With r2SCAN, we obtain for C49 hafnium disilicide an E_form of -0.56 eV/atom.